Crystal, Method, Minimum bond length from adsorbed-species carbon to surface tantalum [angstrom], Minimum bond length from adsorbed-species nitrogen to surface tantalum [angstrom], Longest C-H bond length in the adsorbate [angstrom], Longest C-C bond length in the adsorbate [angstrom], Intramolecular C–N bond length of the adsorbed species [angstrom]
adsorbed CH3C(CH2)N on ε-TaN(10-11) (N termination), rev-vdW-DF2, 2.17, 2.15, 1.10, 1.53, 1.42